With DFT (r2SCAN), we obtain for B8 BaO a cell volume per atom of 21 Å³ per atom.
With DFT (r2SCAN), we obtain for La₃ThN₄ (Pm-3m) a magnetization M of 0.0 Bohr magnetons per atom.
With DFT (r2SCAN), we obtain for the (114) facet of LiAu₇ (I4/mmm) a work function of 4.9 eV.
With r²SCAN+rVV10, we obtain for HfTaTe (P4/nmm) a cell volume per atom of 23 Å³ per atom.
With r²SCAN, against HSE06's band edges, we obtain for interstitial H in Ba3SiO (Pnma) a defect formation energy of interstitial hydrogen in the +1 charge state for EF at the top of the valence band of 0.04 eV.
Calculations on CaY₃BiSi₃O₁₃ (P-3) with DFT (r2SCAN) yield a magnetization M of 0.0 Bohr magnetons per atom.
Calculations on the (210) facet of FeSi-type PtGa with DFT (r2SCAN) yield a surface formation energy of 1.3 J/m^2.
With r²SCAN+rVV10, we obtain for NaTl₄In₅Se₁₀ (I4/mcm) a crystal density of 6.67 g/cm³, an energy above the convex hull of competing phases of 14 meV per atom and an E_coh of 3.25 eV/atom.
With r²SCAN+rVV10, we obtain for GaV4Te4Se4 (F-43m) a bulk modulus B of 56 GPa.
Calculations on Gd₈AgGa₇O₂₄ (P-1) with DFT (r2SCAN) (remark: the magnetic order is undecided) yield a magnetization M of 0.0 Bohr magnetons per atom.
With DFT (r2SCAN), we obtain for Ni₄Zn₃Te (P4/nmm) a crystal density of 8.13 g/cm³, an energy above the convex hull of competing phases of 48 meV per atom, an E_coh of 3.38 eV/atom and a N(EF) of 0.46 per eV per atom.
Calculations on the (001) facet of TaCo₄Ga₃ (Pmmn) with RPBE (remark: on (001), O next to Ga, H to Co) yield an Ea(H₂O(g) dissociative adsorption, RPBE) of 0.93 eV and a RPBE energy of the H₂O dissociation transition state relative to the gas-phase molecule and clean surface of 0.93 eV.
With DFT (r2SCAN), we obtain for the (010) facet of AgZn₇Ta₁₆O₄₈ (C2/m) a surface formation energy of 1.1 J/m^2.
Calculations on Ba₅Ag₆C₃₂ (P-3m1) with r²SCAN+rVV10 yield a crystal density of 4.55 g/cm³, an energy above the convex hull of competing phases of 28 meV per atom, an E_coh of 6.54 eV/atom and a N(EF) of 0.20 per eV per atom.
With r²SCAN+rVV10, we obtain for K₂Ca₇ (Cmcm) a crystal density of 1.32 g/cm³, an energy above the convex hull of competing phases of 31 meV per atom, an E_coh of 1.90 eV/atom and a N(EF) of 1.13 per eV per atom.
Calculations on ordered Zn₂In₁.₅Al₁.₅SbN₆ (P1) with r²SCAN+rVV10 yield a formation energy per atom of -0.4 eV/atom.
Calculations on Sr4Mg2WTeO12 (P-1) with r²SCAN+rVV10 yield a crystal density of 6.11 g/cm³, an energy above the convex hull of competing phases of -1 meV per atom and an E_coh of 5.67 eV/atom.
Calculations on the (041) facet of Zn₂PdO₄ (Cmmm) with DFT (r2SCAN) yield a surface formation energy of 1.2 J/m^2.
With r²SCAN+rVV10, we obtain for α-MoO₃ (Pnma) a shear elastic modulus of 49 GPa and an E of 116 GPa.
With DFT (r2SCAN), we obtain for Pd3Sn2Ge (P21/c) a formation energy per atom of -0.5 eV/atom.
Calculations on CsRbTeCl2F4 (P-1) with DFT (r2SCAN) yield a formation energy per atom of -2.3 eV/atom.
Calculations on the (10-12) facet of TiAuAl (P6₃/mmc) with DFT (r2SCAN) yield a surface formation energy of 1.5 J/m^2.
Calculations on La₃AsSe₃ (R3c) with r²SCAN+rVV10 yield a formation energy per atom of -2.2 eV/atom.
Calculations on Pd₆In₂BH (Fm-3m) with DFT (r2SCAN) yield a crystal density of 10.49 g/cm³, an E_coh of 4.25 eV/atom and a N(EF) of 0.482 per eV per atom.